{"compound": "YSc3In2N6", "space_group": "P-3m1", "system": "Ge substituting for In, 1 in 8", "method": "PBEsol", "theoretical widest gap in the density of states around E_F [eV]": 0.815, "theoretical occupied-unoccupied gap [eV]": 0.000}
{"compound": "barium gold oxide (Ba5Au2O8)", "space_group": "I4/mmm", "method": "HSE06", "theoretical widest gap in the density of states around E_F [eV]": 2.849, "theoretical occupied-unoccupied gap [eV]": 2.849}